We ran PBEsol at r2SCAN's lattice on the gallium–carbon complex (Ga_Al–C_N) in AlN (-1 charge state, C_3v configuration) and found that its mean distance from C to 3 Al neighbours (for the defect's C) is 1.891 Å.